formula; symmetry; method; bulk modulus [GPa]
K2ZrGe2O7; C2/c; r2SCAN; 67